With PBEsol, we obtain for a neutral H$_{\mathrm{i}}$ center in Ag$_{2}$Ba$_{2}$SeTeF$_{2}$ (P4mm) (32 atoms per supercell) (remark: doubtful) a theoretical widest gap in the density of states around E$_{F}$ of 0.640 eV.

With LDA, we obtain for the (100) surface of Pu2Pd2In (P4/mbm) (7.4 Å film) (remark: not the ground state) a density of states within about 0.2 eV of the Fermi energy of 3.903 states/eV per atom, a spin polarisation of the electronic states near the Fermi level of 81.41 % and a highest spin magnetic moment among all atomic sites of 5.063 Bohr magnetons.

Calculations on a (100) slab of Sc$_{4}$GeO$_{8}$ (C2/m) (15.1-Å-thick slab) with PBEsol yield a theoretical bandgap of 2.86 eV.

With r2SCAN, we obtain for the (001) surface of CoNi2 (Immm) (11.0 Å film) a density of states within about 0.2 eV of the Fermi energy of 0.883 states/eV per atom, a spin polarisation of the electronic states near the Fermi level of -66.89 % and a highest spin magnetic moment among all atomic sites of 1.944 Bohr magnetons.

With HSE06, we obtain for HfTiGe (I4/mmm) a density of states within about 0.2 eV of the Fermi energy of 0.674 states/eV per atom.

With LDA, we obtain for a (10-10) slab of Rh$_{2}$RuZr$_{3}$ (P-3m1) (4.0-Å-thick slab) a theoretical bandgap of 0.00 eV.

With r2SCAN, we obtain for a (100)-oriented surface of orthorhombic Zn₃SSeTe (Imm2, orthorhombic) (10.1 Å film) a conduction band minimum below the vacuum level of 3.55 eV.

Calculations on a (110) slab of TiSc$_{4}$N$_{5}$ (I4/mmm) (6.6-Å-thick slab) with HSE06 (remark: doubtful: it includes the strain energy of another functional's geometry) yield a γ$_{surf}$ of 1.30 J m-2.